Simulation summary

When the point defect Rh_Si in zinc-blende Ge0.5Si0.5 (ordered approximant, 1×10²⁶ neutral defects/m³, unpaired electrons per defect: 1) is calculated with r²SCAN + T-matrix and Boltzmann transport (remark: this method missed its lab check; leaves out scattering by the defect's spin or reorientation; rough, as its electronic state depends on the k-points; the real, disordered material conducts heat much less well), the reduction of the lattice thermal conductivity at 300 K is 78 % and the added thermal resistivity at 300 K is 28 m K/kW.
We ran BEEF-vdW on rev-vdW-DF2 geometries on an ordered monolayer of the carboxylic acid C19H38O2 (R-COOH → RCOO* + H*, R = octadecyl, H* on a surface anion) on pristine AlN(10-10) (2.59 molecules/nm², 2 per cell) (remark: this kind of calculation missed its lab check; such changes were mostly too negative) and found that its change in work function on coating (the step in the vacuum level, with no band bending) is -1.35 eV.
We ran LDA on r²SCAN+rVV10 geometries on a P4mm KNbO3(001) slab between two SrO-terminated SrMoO3(001) electrodes held at the same potential (17 cation planes thick, ending in NbO2, cubic perovskite SrMoO3 strained to fit the film, started as one domain, polarity named as it started) (remark: not checked against measurements; the film split into two opposed domains, so its polarization and field are only means; sensitive to the k-mesh; carriers spilled into the film in r2SCAN+rVV10, so barriers and fields reflect a pinned band edge, not the interface; rough, as the potential in the film isn't linear) and found that its out-of-plane electric field in the film (negative if it opposes the polarization) is 0.0 MV/cm.
When an S atom (in C2H5S; bonded to C, and to Si of the surface) of reacted EtSH (split into C2H5S (on Si) and H (on Si)) on bare Si(111), with adatoms and rest atoms (2×2) (coverage 0.65 per nm²) is calculated with PBEsol ΔSCF on r²SCAN+rVV10 geometries (remark: its lab check passed, but had no case like this; the real surface's full reconstruction is left out; other products may be lower), the core-level S 2p3/2 binding energy (from the vacuum level of the adsorbate-free surface, calibrated to one measured line) is 166.82 eV.
When Ga-on-Al substitution close to the Al2O3/Al0.25Ga0.75N(0001) heterointerface (4.8 Å inside the a-Al2O3 layer, measured from interface 1 with the Ga-face (0001) of Al0.25Ga0.75N, site bonded to 4 O atoms) is calculated with TASK (remark: one site in one model; shallow levels aren't counted), the stable charge with the Fermi level at the VBM of Al0.25Ga0.75N is 0.00 e and the stable charge with the Fermi level at the CBM of Al0.25Ga0.75N is -2 e.
We ran HSE06 on r²SCAN geometries on an In atom (bonded to 4 O; 3.93 Å from the defect) at an O vacancy (charge +2; the missing O was bonded to 2 In and 2 Zn; nearest metals In at 2.4 Å, In at 2.5 Å, Zn at 2.6 Å, Zn at 2.6 Å and Zn at 3.4 Å) in amorphous In-Zn oxide (In:Zn = 1:5) (remark: such values missed their lab check, which had only other elements; a learned potential made the glass) and found that its quadrupole coupling C_Q of ¹¹⁵In is -238 MHz.
We ran RPBE//rev-vdW-DF2 on TiCl4* + H* → TiCl3* + HCl* on Ti5Si3(0001) (Si/Ti termination) (remark: the program warned about an electronic state; a much lower path may exist; the path's real top is probably higher; only an estimate, as no saddle converged) and found that its activation barrier from the separately adsorbed reactants is 2.55 eV.
When oxygen at a Σ5 (001) twist grain boundary in face-centered cubic iridium (1.35 at/nm² of solute) is calculated with RPBE (remark: the same calculation in r2SCAN missed its lab check), the segregation energy from its most stable site in bulk Ir (negative if bound) (most stable site) is -1.33 eV.
When an H atom (of a hydroxyl; nearest O at 0.976 and 2.04 Å; its O has Zn at 1.94 Å (which has 4 O), In at 2.14 Å (5 O)) at interstitial H (charge -1; as a hydroxyl; nearest metals Zn at 2.3 Å, In at 2.5 Å, Ga at 2.8 Å, In at 3.0 Å and Zn at 3.2 Å) in amorphous In-Ga-Zn-O (In:Ga:Zn = 5:1:6) is calculated with r²SCAN (remark: such values missed their lab check, which had only other elements; a learned potential made the glass; it may ionize in a larger cell; metals trap two of the electrons, and in HSE06 such forms are almost never as stable as charge +1; includes a lasting rearrangement of the glass), the quadrupole coupling C_Q of ²H is 0.264 MHz and the field-gradient asymmetry η is 0.08.
When GaN with dual cation substitution by Li (12.5%) and Ta (12.5%) in the layered-hexagonal (h-BN-type) phase, layers held planar (zero stress, one Ga36Li6Ta6N48 special quasirandom structure (SQS)) is calculated with HSE06 on r²SCAN+rVV10 geometries (remark: not checked against measurements), the highest filled level relative to the wurtzite phase's (aligned at the anions) is 0.25 eV and the lowest empty level relative to the wurtzite phase's (aligned at the anions) is 0.34 eV.
When beryllium and zirconium co-doped zinc blende AlN, 8.33 at.% Be and 8.33 at.% Zr on the cation sublattice (zero stress, one Al40Be4Zr4N48 special quasirandom structure (SQS)) is calculated with r²SCAN (remark: not checked against measurements), the energy relative to the wurtzite phase is 45.3 meV per formula unit.
When Mg in the symmetric tilt Σ3(111)/[1-10] GB of fcc Rh (most favorable segregation site, 1 solute per 0.75 nm²) is calculated with r²SCAN, the shortest Mg-Rh distance from the solute is 2.69 Å, the Bader charge of the Mg solute is 1.62 e and the Voronoi volume of the Mg solute is 13.9 Å³.